{"formula": "wurtzite gallium nitride", "case": "Mn at the Ga position next to B at the Ga position, charge 0, spin 2, about C1 symmetry, nucleus: Ga with 4 N at 1.94 to 1.96 Å, 3.24 Å from the atom with the most spin", "xc": "r2SCAN on HSE06 geometries", "remark": "the isotropic part lacks core polarization; in a test radical the isotropic part was over 25% off the all-electron value", "isotropic ⁶⁹Ga hyperfine coupling a [MHz]": 17.7, "axial ⁶⁹Ga hyperfine coupling b (A∥ = a + 2b) [MHz]": 1.24}
{"formula": "β-Ga2O3", "sg": "C2/m", "case": "Ti on Ga's site next to Zn on Ga's site, charge +1, spin 1/2, on the Ga site with 4 O at a mean 1.84 Å and the Ga site with 6 O at a mean 2.00 Å, about C1 symmetry, nucleus: Ga with 4 O at 1.82 to 1.87 Å, 3.24 Å from the atom with the most spin", "xc": "PBEsol on HSE06 geometries", "remark": "the isotropic part lacks core polarization", "isotropic ⁶⁹Ga hyperfine coupling a [MHz]": -26.7, "axial ⁶⁹Ga hyperfine coupling b (A∥ = a + 2b) [MHz]": 0.76}
{"formula": "cubic gallium arsenide", "case": "Fe interstitial, charge +1, spin 3/2, about C3v symmetry, nucleus: Ga with 4 As at 2.39 to 2.50 Å and 1 Fe at 2.62 Å, 2.62 Å from the atom with the most spin", "xc": "r2SCAN on HSE06 geometries", "remark": "the isotropic part lacks core polarization; in a test radical the isotropic part was over 25% off the all-electron value", "isotropic ⁶⁹Ga hyperfine coupling a [MHz]": -18.2, "axial ⁶⁹Ga hyperfine coupling b (A∥ = a + 2b) [MHz]": -0.50}